Relaxed structures from a DFT study of Si on P's site at the P core of the perfect 60° dislocation in GaP (F-43m)

They can include metastable forms and reference structures, such as a clean host or a free molecule. Learned potentials proposed many of the starting structures, and made any amorphous part.

The defect in the dipole's cell (Ga288P287Si, net moment 1 μB), relaxed in r2SCAN:
576
Lattice="18.2202 -18.9769 -0.8794 21.7806 18.9769 0.4988 0 0 15.4207" pbc="T T T"
P 23.807 -0.416 -0.209
P 22.114 -3.564 0.009
Ga 17.627 -2.764 -0.01
Ga 24.33 -2.75 0.014
P 20.063 -6.721 0.144
Ga 22.28 -5.93 0.13
P 15.476 -3.601 0.069
Ga 11.159 -2.936 0.105
P 19.854 -16.205 0.188
Ga 15.505 -15.427 0.238
Ga 22.136 -15.402 0.195
P 22.297 -13.031 0.22
Ga 17.863 -12.251 0.239
Ga 24.566 -12.262 0.248
P 17.904 -9.889 0.239
P 24.621 -9.869 0.221
Ga 20.118 -9.086 0.202
P 26.881 -6.635 0.197
Ga 15.637 -5.955 0.193
P 29.178 -3.274 0.175
P 15.654 -13.069 0.294
Ga 26.875 -9.055 0.264
P 13.486 -6.827 0.347
Ga 29.136 -5.731 0.259
Ga 13.533 -9.151 0.351
Ga 31.659 -2.624 0.448
P 11.331 -9.905 0.474
Ga 9.106 -6.119 0.565
P 38.905 -0.419 0.626
Ga 34.627 0.405 0.635
P 6.884 -6.78 0.676
P 9.091 -3.816 0.664
P 32.366 -0.336 0.653
Ga 4.981 -2.746 0.835
P 35.073 2.748 0.796
Ga 33.114 6.759 0.917
P 5.552 -0.417 1.028
Ga 1.176 0.426 1.009
Ga 30.881 3.815 0.968
P 30.889 6.112 1.019
Ga 7.892 0.352 1.09
P 8.499 2.667 1.119
Ga 28.666 9.878 1.117
P 28.701 3.093 1.171
P 10.881 5.817 1.24
Ga 26.49 6.822 1.22
P 13.135 9.103 1.244
P 26.455 9.146 1.224
Ga 10.925 3.388 1.288
P 24.334 5.95 1.32
Ga 13.136 6.686 1.302
P 19.877 9.084 1.336
Ga 15.394 9.889 1.311
Ga 22.093 9.887 1.311
P 22.147 12.25 1.333
P 15.454 12.276 1.308
Ga 17.726 13.04 1.349
Ga 24.361 13.07 1.294
Ga 29.111 0.822 1.361
P 15.63 2.751 1.44
Ga 24.471 3.595 1.377
P 17.699 5.925 1.374
Ga 19.919 6.718 1.369
P 17.923 15.407 1.403
P 24.534 15.43 1.369
Ga 20.207 16.216 1.413
P 13.822 -0.473 1.527
P 22.315 2.757 1.474
Ga 17.851 3.555 1.462
Ga 15.995 0.391 1.601
P 20.52 -0.417 1.704
P 27.143 -0.316 1.704
Ga 22.69 0.408 1.69
P 18.755 -3.569 1.938
Ga 14.318 -2.799 1.95
Ga 20.944 -2.764 1.908
P 25.57 -3.501 1.982
Ga 27.819 -2.61 2.014
Ga 18.785 -15.404 2.123
Ga 21.19 -12.24 2.148
P 21.242 -9.869 2.133
Ga 23.481 -9.081 2.138
P 16.743 -6.74 2.122
P 23.446 -6.701 2.073
Ga 18.933 -5.93 2.062
Ga 25.681 -5.881 2.1
P 12.198 -3.654 2.126
P 16.546 -16.236 2.153
P 18.952 -13.04 2.16
Ga 14.59 -12.262 2.234
P 27.996 -9.898 2.213
Ga 16.805 -9.096 2.169
P 30.267 -6.603 2.216
Ga 12.352 -5.991 2.24
P 14.618 -9.922 2.262
Ga 10.224 -9.153 2.416
Ga 32.559 -5.876 2.351
P 32.72 -3.495 2.397
P 10.196 -6.841 2.467
Ga 35.066 -2.751 2.457
Ga 31.253 0.657 2.509
Ga 5.847 -5.969 2.632
P 35.6 -0.421 2.574
Ga 37.877 0.397 2.568
P 5.942 -3.627 2.73
Ga 8.153 -2.969 2.655
Ga 34.068 3.619 2.734
P 31.871 2.922 2.842
P 34.167 5.953 2.819
P 2.227 -0.396 2.923
P 8.784 -0.702 2.999
Ga 4.517 0.418 2.958
P 5.016 2.759 2.996
Ga 7.361 3.493 3.047
Ga 29.794 6.836 2.972
P 29.772 9.149 3.023
Ga 27.639 3.782 3.119
P 7.466 5.886 3.062
P 27.593 6.096 3.136
Ga 9.746 6.654 3.147
P 12.18 2.641 3.243
P 16.523 9.088 3.247
P 23.186 9.094 3.232
Ga 12.009 9.944 3.152
Ga 25.377 9.92 3.167
P 25.414 12.262 3.205
P 25.563 2.814 3.323
Ga 14.421 3.52 3.331
P 14.308 5.905 3.252
P 21.038 5.926 3.303
Ga 16.551 6.709 3.289
Ga 23.232 6.737 3.251
Ga 18.764 9.873 3.264
P 18.828 12.242 3.274
Ga 21.068 13.044 3.271
P 21.267 15.407 3.33
Ga 23.512 16.242 3.314
Ga 12.647 0.28 3.389
P 19.002 2.756 3.413
Ga 21.193 3.564 3.386
P 17.171 -0.416 3.579
Ga 19.354 0.399 3.585
Ga 26 0.491 3.579
P 23.855 -0.398 3.65
Ga 17.601 -2.759 3.832
P 15.444 -3.593 3.9
P 22.119 -3.555 3.863
Ga 24.337 -2.74 3.866
P 19.86 -16.207 4.041
Ga 22.143 -15.408 4.047
P 20.065 -6.716 3.997
Ga 15.623 -5.946 4.039
Ga 22.283 -5.923 3.983
P 29.16 -3.281 4.02
Ga 15.491 -15.43 4.086
P 15.65 -13.071 4.145
P 22.3 -13.035 4.074
Ga 24.57 -12.271 4.104
Ga 17.859 -12.249 4.091
P 17.905 -9.886 4.091
P 24.622 -9.875 4.077
Ga 20.119 -9.083 4.055
Ga 26.874 -9.059 4.121
P 26.878 -6.639 4.052
Ga 29.131 -5.737 4.11
Ga 11.197 -2.944 4.15
P 10.688 -0.67 4.117
Ga 13.516 -9.114 4.182
P 13.453 -6.776 4.157
P 11.323 -9.896 4.321
Ga 31.612 -2.612 4.304
Ga 9.104 -6.127 4.428
P 6.884 -6.781 4.539
P 9.105 -3.835 4.546
P 38.918 -0.424 4.481
P 32.184 -0.283 4.46
Ga 34.514 0.421 4.476
P 35.048 2.752 4.642
Ga 4.993 -2.749 4.688
Ga 30.902 3.795 4.803
Ga 33.113 6.763 4.764
P 5.546 -0.429 4.886
Ga 7.89 0.314 4.917
Ga 1.195 0.423 4.859
P 30.892 6.098 4.869
P 8.498 2.643 4.978
P 28.737 3.027 5.013
Ga 28.667 9.879 4.975
Ga 10.915 3.342 5.127
P 10.882 5.791 5.091
Ga 26.492 6.822 5.076
P 13.133 9.096 5.099
P 26.457 9.145 5.082
Ga 24.463 3.6 5.243
P 17.697 5.921 5.23
P 24.335 5.953 5.179
Ga 13.129 6.675 5.157
Ga 19.917 6.716 5.226
P 19.877 9.082 5.192
Ga 15.391 9.884 5.166
Ga 22.094 9.885 5.167
P 22.151 12.248 5.188
P 15.454 12.273 5.163
Ga 17.726 13.038 5.204
Ga 24.366 13.068 5.151
P 24.544 15.426 5.223
P 15.625 2.739 5.295
P 22.311 2.756 5.331
Ga 17.844 3.552 5.318
P 17.925 15.404 5.258
Ga 20.211 16.213 5.267
P 13.864 -0.495 5.41
Ga 16.018 0.382 5.476
Ga 22.691 0.408 5.533
P 20.514 -0.415 5.552
P 27.155 -0.334 5.564
P 18.746 -3.565 5.782
P 25.573 -3.503 5.836
Ga 14.347 -2.809 5.825
Ga 20.937 -2.762 5.757
Ga 29.063 0.879 5.799
P 23.446 -6.7 5.926
Ga 18.928 -5.927 5.911
Ga 27.832 -2.642 5.883
P 16.536 -16.238 5.998
Ga 18.778 -15.403 5.969
P 18.949 -13.039 6.01
Ga 21.187 -12.238 5.997
P 21.241 -9.867 5.984
Ga 16.803 -9.092 6.019
Ga 23.48 -9.08 5.99
P 16.737 -6.736 5.967
Ga 25.683 -5.883 5.954
Ga 14.591 -12.25 6.078
P 14.611 -9.907 6.092
P 27.996 -9.91 6.067
P 30.264 -6.606 6.068
Ga 12.372 -6.049 6.117
P 12.259 -3.729 6.069
Ga 32.555 -5.874 6.199
P 32.712 -3.488 6.236
Ga 10.224 -9.165 6.275
P 10.199 -6.856 6.329
Ga 35.057 -2.748 6.302
P 35.557 -0.413 6.393
Ga 37.847 0.399 6.395
Ga 5.846 -5.97 6.493
Ga 8.152 -2.968 6.525
Ga 31.356 0.681 6.483
P 5.941 -3.629 6.592
Ga 34.09 3.634 6.593
P 31.891 2.955 6.709
P 34.17 5.965 6.672
P 2.233 -0.396 6.782
Ga 4.528 0.412 6.816
Ga 29.803 6.824 6.825
P 8.787 -0.703 6.895
P 5.015 2.754 6.854
Ga 7.362 3.473 6.903
P 7.467 5.871 6.92
P 29.772 9.137 6.878
Ga 27.654 3.768 6.965
P 27.603 6.08 6.984
Ga 9.749 6.635 6.998
Ga 12.007 9.937 7.005
Ga 25.379 9.911 7.028
P 12.172 2.619 7.095
P 14.303 5.894 7.106
Ga 16.544 6.702 7.144
Ga 23.232 6.736 7.11
P 16.52 9.082 7.101
P 23.186 9.092 7.089
Ga 18.761 9.87 7.118
P 18.828 12.24 7.128
P 25.415 12.255 7.064
Ga 21.069 13.042 7.124
Ga 12.627 0.257 7.239
P 25.573 2.806 7.176
Ga 14.412 3.506 7.183
Ga 21.193 3.561 7.246
P 21.038 5.923 7.159
P 21.271 15.405 7.183
Ga 23.518 16.243 7.165
P 19.001 2.752 7.27
Ga 19.365 0.398 7.448
P 17.182 -0.421 7.452
P 23.85 -0.408 7.5
Ga 25.988 0.481 7.453
P 22.118 -3.558 7.713
Ga 17.619 -2.765 7.694
Ga 24.338 -2.75 7.722
P 20.063 -6.717 7.847
Ga 22.281 -5.925 7.836
P 15.468 -3.603 7.77
P 19.848 -16.204 7.888
Ga 15.498 -15.428 7.939
Ga 22.131 -15.398 7.892
P 22.294 -13.028 7.924
Ga 17.861 -12.25 7.944
P 17.904 -9.887 7.941
P 24.62 -9.871 7.928
Ga 20.118 -9.083 7.907
P 26.879 -6.64 7.906
Ga 15.634 -5.957 7.899
P 29.168 -3.286 7.885
P 15.65 -13.07 7.991
Ga 24.566 -12.266 7.951
Ga 13.528 -9.153 8.038
Ga 26.874 -9.061 7.972
P 13.479 -6.826 8.018
Ga 29.134 -5.745 7.967
Ga 11.194 -2.968 8.025
P 10.689 -0.696 8.018
P 11.326 -9.909 8.177
Ga 31.631 -2.629 8.163
Ga 9.104 -6.143 8.289
P 38.887 -0.42 8.313
Ga 34.568 0.419 8.346
P 6.883 -6.793 8.395
P 9.1 -3.849 8.414
P 32.263 -0.312 8.37
Ga 4.991 -2.749 8.547
P 35.058 2.755 8.502
Ga 33.114 6.753 8.624
Ga 1.156 0.429 8.689
Ga 30.9 3.793 8.677
P 30.891 6.093 8.731
P 5.546 -0.43 8.759
Ga 7.91 0.298 8.822
Ga 28.667 9.866 8.83
P 8.495 2.631 8.85
P 28.74 3.006 8.877
P 10.881 5.775 8.95
Ga 26.505 6.791 8.938
P 26.462 9.121 8.938
Ga 10.909 3.319 8.982
P 24.339 5.945 9.034
Ga 13.126 6.666 9.011
P 13.131 9.09 8.953
P 19.873 9.078 9.046
Ga 15.388 9.881 9.017
Ga 22.09 9.883 9.021
P 22.148 12.246 9.043
P 15.45 12.272 9.012
Ga 24.361 13.069 9.003
Ga 24.478 3.594 9.105
P 17.691 5.914 9.084
Ga 19.912 6.712 9.079
Ga 17.721 13.037 9.054
P 17.917 15.405 9.103
P 24.542 15.426 9.079
Ga 20.199 16.213 9.111
P 15.615 2.726 9.151
P 22.322 2.753 9.186
Ga 17.837 3.544 9.173
P 13.833 -0.513 9.3
Ga 16 0.367 9.34
P 20.535 -0.417 9.406
P 27.162 -0.338 9.432
Ga 22.71 0.407 9.397
P 18.761 -3.57 9.64
Ga 20.95 -2.765 9.615
P 25.573 -3.506 9.694
Ga 14.363 -2.82 9.69
Ga 27.833 -2.647 9.746
Ga 29.086 0.855 9.674
Ga 18.782 -15.403 9.826
P 21.239 -9.867 9.84
Ga 23.479 -9.08 9.844
P 16.748 -6.744 9.825
P 23.444 -6.7 9.78
Ga 18.937 -5.931 9.768
Ga 25.683 -5.886 9.81
P 16.542 -16.233 9.856
P 18.95 -13.039 9.867
Ga 14.598 -12.27 9.935
Ga 21.187 -12.238 9.853
P 14.624 -9.934 9.947
P 27.995 -9.907 9.92
Ga 16.809 -9.1 9.875
P 30.265 -6.608 9.925
P 12.292 -3.797 9.894
Ga 12.384 -6.113 9.963
Ga 10.222 -9.186 10.132
Ga 32.558 -5.883 10.055
P 32.722 -3.5 10.096
P 10.198 -6.878 10.186
Ga 35.069 -2.753 10.16
Ga 5.844 -5.978 10.346
P 35.597 -0.42 10.258
Ga 37.875 0.4 10.259
Ga 31.378 0.677 10.348
P 5.94 -3.634 10.45
Ga 8.157 -2.996 10.401
Ga 34.09 3.63 10.455
P 34.171 5.959 10.531
P 2.175 -0.393 10.612
Ga 4.437 0.436 10.622
P 31.891 2.952 10.578
P 4.997 2.764 10.697
Ga 29.799 6.812 10.688
P 29.769 9.124 10.735
Ga 7.346 3.496 10.75
P 7.459 5.887 10.768
Ga 9.744 6.641 10.845
P 8.772 -0.732 10.865
Ga 27.681 3.716 10.875
P 27.61 6.04 10.85
P 23.183 9.091 10.94
Ga 12.007 9.937 10.859
Ga 25.374 9.915 10.87
P 25.41 12.257 10.913
P 12.16 2.599 10.974
P 25.579 2.794 11.041
Ga 14.413 3.497 11.045
P 14.298 5.886 10.962
P 21.037 5.923 11.01
Ga 16.542 6.697 10.998
Ga 23.231 6.733 10.962
P 16.516 9.079 10.954
Ga 18.758 9.867 10.971
P 18.821 12.238 10.979
Ga 21.06 13.041 10.975
P 21.253 15.404 11.03
Ga 23.492 16.241 11.007
P 19.004 2.752 11.12
Ga 21.195 3.562 11.096
Ga 12.712 0.269 11.201
P 17.202 -0.425 11.293
Ga 19.376 0.398 11.292
Ga 26.015 0.472 11.342
P 23.866 -0.408 11.365
Ga 17.632 -2.768 11.549
P 15.484 -3.612 11.626
P 22.121 -3.559 11.573
Ga 24.341 -2.75 11.583
P 19.853 -16.204 11.748
P 20.065 -6.718 11.707
Ga 22.283 -5.926 11.694
P 29.169 -3.287 11.744
Ga 15.503 -15.428 11.801
Ga 22.134 -15.401 11.752
P 22.295 -13.03 11.782
Ga 17.862 -12.251 11.803
Ga 24.565 -12.263 11.808
P 17.904 -9.888 11.802
P 24.619 -9.87 11.784
Ga 20.119 -9.085 11.766
Ga 26.873 -9.059 11.827
P 26.878 -6.64 11.762
Ga 15.641 -5.968 11.754
Ga 29.134 -5.742 11.823
P 15.652 -13.069 11.856
Ga 13.537 -9.185 11.89
P 13.498 -6.867 11.863
Ga 11.245 -3.187 11.866
P 10.775 -0.885 11.908
P 11.326 -9.921 12.036
Ga 31.635 -2.638 12.018
Ga 9.099 -6.181 12.15
P 6.873 -6.805 12.249
P 38.913 -0.421 12.178
P 32.295 -0.331 12.211
Ga 34.593 0.413 12.2
P 9.092 -3.89 12.283
Ga 4.949 -2.752 12.379
P 35.063 2.753 12.361
Ga 30.879 3.773 12.55
Ga 33.108 6.741 12.484
P 5.413 -0.409 12.552
Ga 1.181 0.428 12.564
Ga 7.673 0.352 12.621
P 30.885 6.077 12.592
P 8.453 2.64 12.688
Ga 28.66 9.858 12.682
P 28.75 2.928 12.799
Ga 10.9 3.351 12.845
P 10.874 5.792 12.8
Ga 26.488 6.812 12.77
P 13.131 9.095 12.808
P 26.449 9.134 12.78
P 17.697 5.922 12.939
P 24.332 5.941 12.884
Ga 13.129 6.674 12.865
Ga 19.917 6.716 12.933
P 19.873 9.082 12.9
Ga 15.391 9.882 12.873
Ga 22.09 9.884 12.874
P 22.14 12.247 12.895
P 15.453 12.27 12.869
Ga 17.725 13.036 12.911
Ga 24.352 13.066 12.853
P 24.51 15.426 12.922
P 15.631 2.736 13.008
P 22.313 2.753 13.037
Ga 17.849 3.553 13.025
Ga 24.472 3.587 12.963
P 17.926 15.402 12.961
Ga 20.209 16.214 12.972
P 13.915 -0.487 13.186
Ga 16.067 0.383 13.19
Ga 22.688 0.405 13.242
P 20.518 -0.42 13.258
P 27.181 -0.334 13.316
P 18.758 -3.571 13.502
Ga 14.378 -2.824 13.536
Ga 20.947 -2.767 13.472
P 23.444 -6.702 13.638
Ga 18.935 -5.932 13.627
P 25.572 -3.507 13.553
Ga 27.83 -2.636 13.603
P 16.547 -16.234 13.716
Ga 18.786 -15.403 13.686
P 18.952 -13.039 13.725
Ga 21.189 -12.239 13.711
P 21.24 -9.869 13.697
Ga 16.807 -9.099 13.735
Ga 23.479 -9.081 13.702
P 16.745 -6.744 13.688
Ga 25.681 -5.885 13.667
Ga 14.598 -12.259 13.8
P 14.618 -9.92 13.823
P 27.995 -9.9 13.776
P 30.266 -6.604 13.782
Ga 12.416 -6.178 13.817
P 12.352 -3.886 13.755
Ga 32.561 -5.884 13.911
P 32.73 -3.505 13.949
Ga 29.078 0.827 13.877
Ga 10.222 -9.186 13.989
P 10.21 -6.881 14.044
Ga 35.076 -2.753 14.015
P 35.622 -0.425 14.11
Ga 37.889 0.398 14.115
Ga 5.82 -5.996 14.195
Ga 8.056 -2.998 14.223
Ga 31.456 0.652 14.194
P 5.867 -3.657 14.284
Si 10.695 -0.838 14.297
Ga 34.096 3.629 14.315
P 31.901 2.947 14.439
P 34.175 5.96 14.39
P 8.503 -0.683 14.514
P 2.208 -0.393 14.495
Ga 4.489 0.429 14.532
Ga 29.788 6.825 14.537
P 5.004 2.765 14.563
Ga 7.346 3.5 14.607
P 7.46 5.891 14.627
P 29.768 9.134 14.588
Ga 27.644 3.805 14.671
P 27.581 6.108 14.688
Ga 9.742 6.65 14.705
Ga 12.008 9.942 14.716
Ga 25.369 9.904 14.727
P 12.194 2.709 14.827
P 14.317 5.924 14.815
Ga 23.231 6.733 14.815
P 16.526 9.095 14.812
P 23.178 9.088 14.795
Ga 18.766 9.877 14.828
P 18.827 12.245 14.839
P 25.393 12.245 14.767
Ga 21.066 13.046 14.834
P 25.578 2.789 14.887
Ga 14.445 3.546 14.9
P 21.037 5.923 14.866
Ga 16.558 6.719 14.854
P 21.262 15.409 14.894
Ga 23.505 16.244 14.877
Ga 12.626 0.374 14.978
P 19.004 2.755 14.977
Ga 21.194 3.562 14.951
P 17.205 -0.419 15.164
Ga 19.38 0.402 15.158
Ga 25.949 0.437 15.167
